{"compound": "Pt9AuGa2", "space_group": "P4/mmm", "method": "r²SCAN", "field gradient Vzz (Au) [×10²¹ V/m²]": 2.03, "field gradient's asymmetry (Au)": 0.00, "quadrupole coupling size (Au) [MHz]": 26.9, "highest NQR line (Au) [MHz]": 13.4}
{"compound": "Ba3SrO4", "space_group": "Cmmm", "system": "K(Ba), under growth conditions most conducive to the defect, on the 2a site at (0, 0, 0)", "method": "r2SCAN with HSE06 band edges", "remark": "further charges may be stable", "formation energy with Fermi level in mid gap [eV]": -0.92}
{"compound": "MgCrRu2", "space_group": "P4/mmm", "method": "r²SCAN", "slowest magnon speed [km/s]": 6.4}
{"compound": "NbNi5", "space_group": "F-43m", "method": "r²SCAN", "Curie temperature [K]": 44, "mean field temperature [K]": 79, "Curie Weiss temperature [K]": 79, "magnon bandwidth [meV]": 283}
{"compound": "YFe10Si2", "space_group": "Immm", "method": "r2SCAN + SOC", "orbital moments (spins along c, Y) [μB]": -0.009, "orbital moments (spins along c, Si) [μB]": -0.002, "orbital moments (spins along a, Y) [μB]": -0.011, "orbital moments (spins along a, Si) [μB]": -0.003}
{"compound": "Cu2MnTi3(PO4)6", "space_group": "P1", "method": "r2SCAN+U", "states at the Fermi level per eV per atom of its element (Cu 3d)": 2.98, "states at the Fermi level per eV per atom of its element (Mn 3d)": 0.064, "states at the Fermi level per eV per atom of its element (Ti 3d)": 0.030, "states at the Fermi level per eV per atom of its element (P 3p)": 0.010, "states at the Fermi level per eV per atom of its element (O 2p)": 0.053}
{"compound": "Eu2IBr3", "space_group": "P63mc", "method": "r2SCAN + SOC", "orbital moments (spins along c, I) [μB]": 0.004, "orbital moments (spins along a, I) [μB]": 0.004}
{"compound": "Mg2AgAu", "space_group": "P4/mmm", "system": "197Au Mössbauer spectrum", "method": "r²SCAN", "quadrupole splitting (Au) [mm/s]": 0.50, "field gradient Vzz (Au) [×10²¹ V/m²]": 4.72, "field gradient's asymmetry (Au)": 0.00}
{"compound": "Y2GaGe", "space_group": "P21/m", "method": "r²SCAN", "net moment [μB/atom]": 0.00}
{"compound": "PbCl2-type thorium disulphide", "space_group": "Pnma", "method": "r2SCAN + SOC", "undoped carriers of each sign (600 K) [per cm³]": 1.2e+14}
{"compound": "high-temperature barium metagermanate", "system": "Ge(i)", "method": "r2SCAN with HSE06 band edges", "zero phonon line (hole capture at charge -2) [eV]": 3.78, "relaxation energy (hole capture at charge -2) [eV]": 1.26, "emission peak if radiative (hole capture at charge -2) [eV]": 2.52, "emission width at 300 K (hole capture at charge -2) [eV]": 0.66}
{"compound": "AsTe2", "space_group": "C2/m", "method": "r2SCAN+rVV10", "least unscreened plasma energy over polarisations [eV]": 2.89, "lowest plasmon [eV]": 17.37, "width of hyperbolic range [eV]": 0.17}
{"compound": "FeCo2Pt", "space_group": "I4/mmm", "method": "r2SCAN + SOC", "orbital moments (spins along c, Fe) [μB]": 0.061, "orbital moments (spins along c, Pt) [μB]": 0.107, "orbital moments (spins along [110], Fe) [μB]": 0.061, "orbital moments (spins along [110], Co) [μB]": 0.069, "orbital moments (spins along [110], Pt) [μB]": 0.112}
{"compound": "PbS (lead monosulfide)", "space_group": "Cmcm", "method": "r2SCAN+rVV10 and r2SCAN", "electron polaron mass [m_e]": 0.39}
{"compound": "PbMn2SnO6", "space_group": "R3", "method": "r2SCAN + SOC", "magnetic anisotropy constant [MJ/m³]": 0.0057, "magnetic anisotropy energy [meV per magnetic atom]": 0.0022}
{"compound": "Cu2IrCl8", "space_group": "P-1", "method": "r2SCAN+rVV10", "net moment [μB/atom]": 0.27}